First-principles data

When Y₂ScAs₃ in I4/mmm is calculated with DFT (r2SCAN), the stiffness coefficient c11 is 155 GPa, the stiffness coefficient c12 is 64.1 GPa, the stiffness coefficient c13 is 29.4 GPa, the stiffness coefficient c33 is 193 GPa, the stiffness coefficient c44 is 45.5 GPa and the stiffness coefficient c66 is 81.1 GPa.
When BiPt₂Te₃ in P3̄m1 is calculated with r2SCAN+rVV10, the stiffness coefficient c11 is 132 GPa, the stiffness coefficient c12 is 54.3 GPa, the stiffness coefficient c13 is 39.6 GPa, the stiffness coefficient c33 is 67.3 GPa, the stiffness coefficient c44 is 32.1 GPa and the stiffness coefficient c14 is 12.4 GPa.
When NiPd₂ in C2/m is calculated with DFT (r2SCAN), the stiffness coefficient c11 is 250 GPa, the stiffness coefficient c12 is 116 GPa, the stiffness coefficient c13 is 147 GPa, the stiffness coefficient c22 is 274 GPa, the stiffness coefficient c23 is 141 GPa and the stiffness coefficient c33 is 237 GPa.
When Tl2Fe3S4 in Ibam is calculated with DFT (r2SCAN), the stiffness coefficient c44 is 18.1 GPa, the stiffness coefficient c55 is 15.0 GPa and the stiffness coefficient c66 is 23.1 GPa.
When Cs₂KYF₆ in Fm3̄m is calculated with DFT (r2SCAN), the stiffness coefficient c11 is 73.4 GPa, the stiffness coefficient c12 is 14.9 GPa and the stiffness coefficient c44 is 11.5 GPa.
We ran DFT (r2SCAN) on Ba3ZnRuIrO9 in P-3m1 and found that its stiffness coefficient c11 is 198 GPa, its stiffness coefficient c12 is 87.5 GPa, its stiffness coefficient c13 is 72.4 GPa, its stiffness coefficient c33 is 211 GPa, its stiffness coefficient c44 is 37.3 GPa and its stiffness coefficient c14 is 1.9 GPa.
We ran DFT (r2SCAN) on TiPd₈Cu₂ in C2/m and found that its stiffness coefficient c11 is 278 GPa, its stiffness coefficient c12 is 161 GPa, its stiffness coefficient c13 is 107 GPa, its stiffness coefficient c22 is 223 GPa, its stiffness coefficient c23 is 157 GPa and its stiffness coefficient c33 is 287 GPa.
We ran r2SCAN+U on Na₂ZnU₂(C₂O₄)₆·4H₂O in P1̄ and found that its stiffness coefficient c45 is -4.8 GPa, its stiffness coefficient c46 is -1.3 GPa and its stiffness coefficient c56 is 0.1 GPa.
We ran DFT (r2SCAN) on double perovskite Sr₂LaBiO₆ and found that its stiffness coefficient c11 is 179 GPa, its stiffness coefficient c12 is 99.3 GPa, its stiffness coefficient c13 is 72.2 GPa, its stiffness coefficient c22 is 202 GPa, its stiffness coefficient c23 is 69.5 GPa and its stiffness coefficient c33 is 196 GPa.
When Mn₃Ni₃AsP₂ in P6̄2m is calculated with DFT (r2SCAN), the stiffness coefficient c11 is 233 GPa, the stiffness coefficient c12 is 84.6 GPa, the stiffness coefficient c13 is 85.3 GPa, the stiffness coefficient c33 is 199 GPa and the stiffness coefficient c44 is 57.7 GPa.
When C₁₆H₁₄FeN₆S₄ in P1̄ is calculated with r2SCAN+rVV10, the stiffness coefficient c44 is 10.4 GPa, the stiffness coefficient c55 is 7.8 GPa, the stiffness coefficient c66 is 12.0 GPa, the stiffness coefficient c14 is -0.3 GPa, the stiffness coefficient c15 is -0.4 GPa and the stiffness coefficient c16 is -3.8 GPa.
We ran DFT (r2SCAN) on K₃Cu₂HP₄O₁₄ in P1̄ and found that its stiffness coefficient c24 is 5.7 GPa, its stiffness coefficient c25 is -1.6 GPa, its stiffness coefficient c26 is -0.8 GPa, its stiffness coefficient c34 is -3.4 GPa, its stiffness coefficient c35 is -4.0 GPa and its stiffness coefficient c36 is -1.5 GPa.